Computed values

Formula; System; Functional; Remark; Segregation energy from a substitutional site in bulk Ru (negative if bound) [eV]
Zr atom at the [1-210]-axis symmetric tilt grain boundary on the (10-13) plane of hcp Ru; substitutional at the most compressed Ru site, one solute per 0.67 nm²; r²SCAN; this method missed its lab check; 0.11